First-principles data

DFT (r2SCAN) run on Ge [Fd-3m], ordered alloy with antimony at a site fraction x = 1/16 on the germanium sublattice, electrically neutral R3m cell of Ge15Sb, tensile test along [111], fully relaxed apart from the imposed strain finished: distance between the Ge-Ge neighbours that the load stretches most (at 12.5% tensile strain) = 2.771 Å, distance between the Ge-Ge neighbours that the load stretches most (at 15% tensile strain) = 2.847 Å, distance between the Ge-Ge neighbours that the load stretches most (at 17.5% tensile strain) = 2.960 Å, distance between the Ge-Ge neighbours that the load stretches most (at 20% tensile strain) = 3.125 Å, distance between the Ge-Ge neighbours that the load stretches most (at 22.5% tensile strain) = 3.482 Å